Calculated properties

transition-state theory on optB88-vdW//r2SCAN+rVV10 (no better than guessing on published processes) gives the initial uptake of bis(ethylbenzene)molybdenum after the inhibitor 3-hexyne (100 Pa; a full layer wherever it stays) on bare Mo(110) vs. amorphous Si₃N₄, NH₂ and NH densities 4.3 and 4.3 nm⁻² (precursor at 10 Pa) (remark: r2SCAN+rVV10 missed its lab check on sticking probabilities; first steps on ideal surfaces, not a film's selectivity; one patch of a glass that a learned potential made; the slab has a lower form; this approach missed its lab check on selectivity; uptake on Mo(110) is rough; uptake on Si3N4 is rough) a log10 of the uptake rate on Mo(110) over that on Si3N4 (150 °C) of -3.4, a log10 of the uptake rate on Mo(110) over that on Si3N4 (250 °C) of -2.6 and a log10 of the uptake rate on Mo(110) over that on Si3N4 (350 °C) of -2.0.